rev-vdW-DF2 gives monoclinic ordered Sn0.125Si0.375Ge0.5 (Cm, no. 8) (remark: doubtful: it includes the strain energy of another functional's geometry) an energy relative to the Cm ordering with 33% unlike pairs of 9.158 meV atom⁻¹. HSE06 predicts that SiGe (Cm) (+1.6% biaxial strain in the (010) plane, other dimensions held) has a calculated lowest direct band-gap energy E_dir of 1.591 eV. MACE-MPA-0 (machine-learned potential) gives thallium indium sulfide-III (-1% biaxial strain in the (11-20) plane) (remark: without LO-TO splitting) an ω_max(Γ) of 291 cm^-1. HSE06 predicts that monoclinic ordered Ge0.75Si0.25O2 (C2/m, no. 12) has a calculated lowest direct band-gap energy E_dir of 4.300 eV.